{"compound": "HfO2", "space_group": "Pca21", "method": "DFT-r2SCAN", "d_max from O to its first coordination shell [angstrom]": 2.234}
{"compound": "V2Ta4C3", "space_group": "P3m1, No. 156", "method": "r2SCAN-L", "theoretical band gap [eV]": 0.00}
{"compound": "ordered Sn0.5Ge1.5C3", "space_group": "I-4m2, No. 119", "method": "DFT-r2SCAN", "volume per atom [A^3/atom]": 11.5}
{"compound": "V3Ta", "space_group": "Fm-3m, No. 225", "method": "DFT (LDA)", "DOS near E_F (about ±0.2 eV) [states/eV per atom]": 1.781, "average Fermi velocity [10⁵ m/s]": 3.753}